Computed values

Q: What does rVV10 give for Ga5Gd3O12 [#230]?
A: The ΔE_f is -2.67 eV per atom.

Experiment gives MnAs (P63/mmc) a formation enthalpy of -56.9 kJ/mol (298.15 K).
Task: estimate the r2SCAN result for α-MnAs [P63/mmc].
Answer: ΔE_f -0.45 eV per atom